Task: estimate the r2SCAN result for Y2BaF8 (space group I-42m).
Answer: electron effective mass in the ab plane 0.56 m_e and me* along c 0.58 m_e

Q: What does r2SCAN give for GaGeF5 (space group Immm)?
A: The a-axis electron effective mass is 0.58 m_e, the conduction-band effective mass along b is 0.70 m_e and the me* along c is 2.0 m_e.

Q: What does r2SCAN+U give for Na2MnC2O6 (space group R-3)?
A: The electron effective mass in the ab plane is 1.0 m_e and the me* along c is 1.3 m_e.

Q: What does r2SCAN+rVV10 give for C5H9FN2O3 (space group P2_12_12_1)?
A: The a-axis electron effective mass is 1.3 m_e, the me* along c is 3.0 m_e and the conduction-band effective mass along b is 7.7 m_e.

Q: What does r2SCAN+U give for Cr2CuBa2F14 (space group C2/c)?
A: The effective electron mass along c* is 19 m_e and the a-axis electron effective mass is 34 m_e.

Q: What does r2SCAN+rVV10 give for HgCsIBr2 (space group P2_1/m)?
A: The me* at 4° from the ab-plane normal is 0.37 m_e, the electron effective mass along a direction 4° from [100] is 0.49 m_e and the conduction-band effective mass along b is 0.86 m_e.

Task: estimate the r2SCAN result for SrAsF10B (space group Pnma).
Answer: conduction-band effective mass along b 1.2 m_e, me* along c 1.3 m_e and a-axis electron effective mass 1.4 m_e

Task: estimate the r2SCAN result for Cu3In2P4O16 (space group P2_1/c).
Answer: a-axis electron effective mass 5.2 m_e and conduction-band effective mass along b 41 m_e